{"formula": "palmierite-type Ba₃Nb₂O₈", "sg": "R-3m, #166", "xc": "DFT (r2SCAN)", "average high-frequency dielectric constant": 3.560, "polarization-averaged long-wavelength refractive index": 1.887, "signed birefringence (nε − nω)": 0.031}
{"formula": "Mg2BiN3", "sg": "Cmc21", "xc": "AM05", "remark": "doubtful", "average high-frequency dielectric constant": 8.221, "polarization-averaged long-wavelength refractive index": 2.867}
{"formula": "CsRb₃Pd₂H₈", "sg": "P-4, #81", "xc": "DFT (r2SCAN)", "average high-frequency dielectric constant": 2.727, "polarization-averaged long-wavelength refractive index": 1.651, "signed birefringence (nε − nω)": 0.021}
{"formula": "Ca₆HfSe₈", "sg": "Fm-3m, #225", "xc": "AK13", "average high-frequency dielectric constant": 4.657, "polarization-averaged long-wavelength refractive index": 2.158, "signed birefringence (nε − nω)": 0.000}